Simulation summary

Compound & Symmetry & Method & Remark & Result \\
\hline
CuNbRhRu & Pmmm & DFT-r2SCAN & - & lowest optical phonon frequency at Γ (imaginary shown as negative) 134.2 cm-1; e-ph coupling constant 0.432; conduction-electron mean free path at 300 K 4.188 nm \\
Ti2ZrMo2 & R-3m & DFT-HSE06 & doubtful: it includes the strain energy of another functional's geometry & E_f -0.04 eV/atom \\
CGaLi & F-43m & TM & - & E_f 0.07 eV/atom \\
CuTiF6 (copper(II) hexafluorotitanate) & Fm-3m & DFT-PBEsol & - & average DOS within approximately ±0.2 eV of the Fermi level 0.447 states/eV per atom; spin polarisation near the Fermi level -100 %; polycrystalline shear modulus in the Voigt-Reuss-Hill approximation 20.65 GPa; VRH-averaged elastic modulus E 57.75 GPa; elastic stiffness constant C11 122.2 GPa; elastic stiffness constant C12 80.35 GPa \\